First-principles data

Formula	System	Theory	Lowest ω_opt(Γ) (< 0 if imaginary) [cm^-1]
Sb2Se2Te	sheet, +4.5% biaxial strain in its plane	PET-OMAD-S (machine-learned potential)	43.80